Simulation summary

Task: estimate the r2SCAN with spin–orbit coupling result for CsSbP$_{2}$O$_{8}$ (space group P$\bar{3}$, no. 147).
Answer: spin splitting of the valence band 0.00 meV, VB spin-splitting coefficient α 0.00 eV Å, energy separation of the spin-split conduction bands 0.00 meV and k-linear conduction-band spin-splitting coefficient 0.00 eV Å

Task: estimate the r2SCAN with spin–orbit coupling result for C$_{40}$H$_{32}$N$_{2}$O$_{4}$ (space group P$\bar{1}$, no. 2).
Answer: spin splitting of the valence band 0.00 meV, VB spin-splitting coefficient α 0.00 eV Å, energy separation of the spin-split conduction bands 0.00 meV and k-linear conduction-band spin-splitting coefficient 0.00 eV Å

Task: estimate the r2SCAN with spin–orbit coupling result for Al$_{2}$TlRbCl$_{8}$ (space group R$\bar{3}$, no. 148).
Answer: spin splitting of the valence band 0.00 meV, VB spin-splitting coefficient α 0.00 eV Å, energy separation of the spin-split conduction bands 0.00 meV and k-linear conduction-band spin-splitting coefficient 0.00 eV Å

Q: What does r2SCAN with spin–orbit coupling give for C$_{6}$H$_{5}$ClN$_{2}$O$_{2}$ (space group P$\bar{1}$, no. 2)?
A: The spin splitting of the valence band is 0.00 meV, the VB spin-splitting coefficient α is 0.00 eV Å, the energy separation of the spin-split conduction bands is 0.00 meV and the k-linear conduction-band spin-splitting coefficient is 0.00 eV Å.

Q: What does r2SCAN with spin–orbit coupling give for ScBaNaCl$_{6}$ (space group P$\bar{3}$1c, no. 163)?
A: The spin splitting of the valence band is 0.00 meV, the VB spin-splitting coefficient α is 0.00 eV Å, the energy separation of the spin-split conduction bands is 0.00 meV and the k-linear conduction-band spin-splitting coefficient is 0.00 eV Å.

Q: What does r2SCAN with spin–orbit coupling give for BiLaBaO$_{4}$ (space group Imma, no. 74)?
A: The spin splitting of the valence band is 0.00 meV, the VB spin-splitting coefficient α is 0.00 eV Å, the energy separation of the spin-split conduction bands is 0.00 meV and the k-linear conduction-band spin-splitting coefficient is 0.00 eV Å.

Task: estimate the r2SCAN with spin–orbit coupling result for Ba2Ca2BiPO (space group I4mm).
Answer: spin splitting of the valence band 0.00 meV, VB spin-splitting coefficient α 0.19 eV Å, energy separation of the spin-split conduction bands 0.00 meV and k-linear conduction-band spin-splitting coefficient 0.18 eV Å

Task: estimate the r2SCAN with spin–orbit coupling result for Li$_{2}$CsP (space group R$\bar{3}$m, no. 166).
Answer: spin splitting of the valence band 0.00 meV, VB spin-splitting coefficient α 0.00 eV Å, energy separation of the spin-split conduction bands 0.00 meV and k-linear conduction-band spin-splitting coefficient 0.00 eV Å

Q: What does r2SCAN with spin–orbit coupling give for HfSc$_{2}$Cs$_{2}$Se$_{6}$ (space group C2/m, no. 12)?
A: The spin splitting of the valence band is 0.00 meV, the VB spin-splitting coefficient α is 0.00 eV Å, the energy separation of the spin-split conduction bands is 0.00 meV and the k-linear conduction-band spin-splitting coefficient is 0.00 eV Å.

Q: What does r2SCAN with spin–orbit coupling give for C2H2N10Rb2 (space group P21/c)?
A: The spin splitting of the valence band is 0.00 meV, the VB spin-splitting coefficient α is 0.00 eV Å, the energy separation of the spin-split conduction bands is 0.00 meV and the k-linear conduction-band spin-splitting coefficient is 0.00 eV Å.

Q: What does r2SCAN with spin–orbit coupling give for Y$_{2}$SCl$_{4}$ (space group C2/c, no. 15)?
A: The spin splitting of the valence band is 0.00 meV, the VB spin-splitting coefficient α is 0.00 eV Å, the energy separation of the spin-split conduction bands is 0.00 meV and the k-linear conduction-band spin-splitting coefficient is 0.00 eV Å.

Task: estimate the r2SCAN with spin–orbit coupling result for LiSrPO4 (space group P61).
Answer: spin splitting of the valence band 0.00 meV and energy separation of the spin-split conduction bands 0.00 meV